DFT results

Q: What does r²SCAN give for La3MnSi2 (Pnma)?
A: The volume is 27 Å3/atom.

Task: estimate the r²SCAN result for hexagonal Nb2V3Rh (P6_3/mmc).
Answer: volume 15 Å3/atom

Q: What does r²SCAN give for cubic Yb2TcH6 (Fm-3m)?
A: The volume is 10 Å3/atom.

Task: estimate the r²SCAN+rVV10 result for Tl3Ce3NpSe8 (R-3m).
Answer: volume 32 Å3/atom

Q: What does r²SCAN give for TlGaSb2O8 (Cmmm)?
A: The volume is 12 Å3/atom.

Task: estimate the r²SCAN result for trigonal NaCu2Te2 (P-3m1).
Answer: volume 24 Å3/atom

Q: What does r²SCAN give for orthorhombic Ti6AuZn5 (Cmmm)?
A: The volume is 16 Å3/atom.

Task: estimate the r²SCAN result for tetragonal RaSi2P2 (P4_2mc).
Answer: volume 24 Å3/atom